First-principles data

diamond cubic Si (Fd-3m), Ge on Si's site next to Zn on Si's site, charge -1, spin 1/2, about Cs symmetry, nucleus: Si with 4 Si at 2.35 to 2.36 Å, 3.81 Å from the atom with the most spin; r2SCAN on HSE06 geometries (remark: sensitive to the k-mesh; the isotropic part lacks core polarization); isotropic ²⁹Si hyperfine coupling a: -18.2 MHz; axial ²⁹Si hyperfine coupling b (A∥ = a + 2b): -4.47 MHz
3C-SiC (F-43m), vacancy of C next to a vacancy of Si, 3C polytype, charge 0, spin 1, about C3v symmetry, nucleus: Si with 4 C at 1.88 to 1.89 Å, 4.67 Å from the atom with the most spin, mean of 6 alike; HSE06 (remark: the isotropic part lacks core polarization); isotropic ²⁹Si hyperfine coupling a: -1.77 MHz; axial ²⁹Si hyperfine coupling b (A∥ = a + 2b): -0.45 MHz